Computed values

[HSE06 hybrid DFT] euclase (BeAlSiO₄(OH)): elastic stiffness c33 = 324 GPa, elastic stiffness c44 = 108 GPa, elastic stiffness c66 = 83.1 GPa
[PBE+D3] wolframite-type MgMoO₄: ΔEf = -2.31 eV per atom; vs experiment: MgMoO4 (C2/m): formation enthalpy -329.9 kcal/mol (298 K)